DFT results

Within DFT (PBEsol), Ag<sub>2</sub>Au<sub>2</sub>GeSb<sub>3</sub> in P4/mmm, no. 123 is found to have a volume of 21.9 Å³ per atom.
A Sb atom occupying a Pb lattice site in alpha-PbO<sub>2</sub> in Pbcn, no. 60 (1 of 8 replaced) was studied in DFT-LDA, where its substitution energy equals -2.61 eV.
Within r2SCAN meta-GGA, the (010) face of InGaS<sub>2</sub>Se in Cm, no. 8 (film 3.8 angstroms in thickness) is found to have an electron affinity of 3.71 eV.
A (101) slab of FeAu<sub>4</sub> (film thickness ~8 Å, {551}-oriented with respect to the parent cubic axes, Ag in place of the outermost Au) was studied in HSE06 hybrid DFT, where its calculated band gap equals 0.00 eV.
The (110) face of BaMg<sub>3</sub> in Fm-3m, no. 225 (film 5.5 angstroms in thickness) was studied in HSE06 hybrid DFT, where its calculated band gap equals 0.00 eV.
Within r2SCAN meta-GGA, MgAg<sub>2</sub>SiS<sub>4</sub> in I-42m, no. 121 is found to have a lattice constant a of 5.468 Å and a lattice constant c of 11.61 Å.
A Pb atom occupying an Al lattice site in YCuAl in P31m, no. 157 (1 of 9 replaced) was studied in r2SCAN+SOC, where its substitution energy equals 0.28 eV.
Within r2SCANh, Ba<sub>4</sub>PtO<sub>6</sub> in R-3c, no. 167 is found to have a calculated widest gap near the Fermi level of 3.071 eV and a calculated gap between filled and empty levels of 3.071 eV.
A neutral missing Y atom (site 3 of 3) in La<sub>2</sub>Y<sub>3</sub>LuO<sub>9</sub> in P3m1, no. 156 (45 atoms/cell) was studied in r2SCAN meta-GGA, where its net spin moment of the cell equals 3 μB and its largest spin moment on one atom equals 0.259 μB.
TiTaRuCo in Pmmm was studied in EV93, where its density of states within about 0.4 eV of the Fermi level equals 0.631 states/eV per atom, its spin polarisation near the Fermi level equals 35.66 % and its largest spin moment on one atom equals 1.431 μB.
Within HSE12s+SOC, the (010) surface of YTaN2 in Pnma (6.4 Å film) (remark: doubtful: it includes the strain energy of another functional's geometry) is found to have a surface energy of 2.08 J/m².
A Ta atom occupying a W lattice site in WPt<sub>3</sub> in P6<sub>3</sub>/mmc, no. 194 (1 of 6 replaced) was studied in MS1, where its density of states within about 0.4 eV of the Fermi level equals 0.535 states/eV per atom.
Within HSE06 hybrid DFT, the (100) face of Ag<sub>3</sub>In in I4/mmm, no. 139 (film 6.2 angstroms in thickness) is found to have a work function of 4.10 eV.
The (100) face of Cd<sub>4</sub>MnS<sub>4</sub>Se in I-4, no. 82 (film 13.8 angstroms in thickness) was studied in HSE06 hybrid DFT, where its surface energy equals 0.75 J/m².
LiGdO<sub>2</sub> in Pnma, no. 62 was studied in DFT (PBEsol), where its magnetic moment equals 1.75 μB per atom.
Within PET-OMat-S (machine-learned potential), a Bi atom occupying a Ge lattice site in Ag<sub>2</sub>In<sub>2</sub>GeSe<sub>6</sub> in Cc, no. 9 (1 of 4 replaced) is found to have a substitution energy of 1.43 eV.
Within r2SCAN meta-GGA, a Pb atom occupying a Mg lattice site (site 2 of 6) in Mg<sub>4</sub>YCu in Cmmm, no. 65 (1 of 32 replaced) is found to have a density of states within about 0.4 eV of the Fermi level of 0.488 states/eV per atom.
A neutral Al-on-Ge antisite defect in FeAlGe in I4mm, no. 107 (27-atom supercell, referenced to the pure elements) was studied in MACE-MPA-0 (machine-learned potential), where its formation energy equals -0.64 eV.
Within PET-OMat-S (machine-learned potential), the (11-20) face of SnGe<sub>3</sub>S<sub>2</sub>Se<sub>2</sub> in R3m, no. 160 (film 5.9 angstroms in thickness) is found to have a surface energy of 0.33 J/m².
CuAg<sub>5</sub>Sn<sub>2</sub>Sb<sub>2</sub> in Pm, no. 6 was studied in HSE06 hybrid DFT, where its formation energy equals 0.07 eV per atom.
The (110) face of Ti<sub>3</sub>Mo<sub>2</sub>Pt in P4/mmm, no. 123 (film 8.9 angstroms in thickness) was studied in DFT (PBEsol), where its work function equals 4.45 eV.
Neutral C at an interstitial site in MgPt<sub>2</sub>Ga in P6<sub>3</sub>/mmc, no. 194 (32 atoms/cell) was studied in OFR2, where its density of states within about 0.4 eV of the Fermi level equals 0.325 states/eV per atom.
Al<sub>2</sub>S<sub>2</sub>Te in C2/m, no. 12 was studied in r2SCAN+D3(BJ), where its bulk modulus equals 29 GPa.
Within HSE06 hybrid DFT, Sc substituting for W in WGe2 in I4/mmm (1 in 9) is found to have a density of states within about 0.4 eV of the Fermi level of 0.207 states/eV per atom.
A Pt atom occupying a Ga lattice site in zinc blende GaP in F-43m, no. 216 (1 of 27 replaced) was studied in DFT-LDA (remark: doubtful), where its net spin moment of the cell equals 0.006 μB and its largest spin moment on one atom equals 0.001 μB.
Within evGW@r2SCAN, CoPTe in Pbca is found to have a calculated band gap of 1.00 eV.
A neutral missing N atom (site 5 of 8) in Y<sub>3</sub>Sc<sub>5</sub>N<sub>8</sub> in Cm, no. 8 (32 atoms/cell) was studied in HSE06 hybrid DFT, where its calculated widest gap near the Fermi level equals 0.705 eV and its calculated gap between filled and empty levels equals 0.000 eV.
B<sub>8</sub>P<sub>2</sub>As<sub>2</sub>Bi<sub>3</sub>Sb in Pm, no. 6 was studied in revTPSS (remark: doubtful: it includes the strain energy of another functional's geometry), where its energy of mixing from B4PAsSb2 and B4PAsBi2 in the R3m structure equals 1.293 meV/atom.
A neutral O interstitial in SnGeSiO6 in P312 (27-atom cell, from the pure elements) was studied in r2SCAN meta-GGA, where its formation energy equals 3.96 eV.
The (101) face of Sr<sub>4</sub>Ca<sub>3</sub> in I4/mmm, no. 139 (film 9.1 angstroms in thickness) was studied in r2SCAN meta-GGA, where its surface energy equals 0.44 J/m².
The (001) face of Ca<sub>2</sub>Ni in Cmcm, no. 63 (film 7.9 angstroms in thickness) was studied in HSE06 hybrid DFT, where its calculated band gap equals 0.00 eV.
A neutral missing Ge atom (3-fold site) in Ge<sub>2</sub>SbS<sub>3</sub> in P-1, no. 2 (36-atom supercell, referenced to the pure elements) was studied in rVV10, where its formation energy equals 1.29 eV.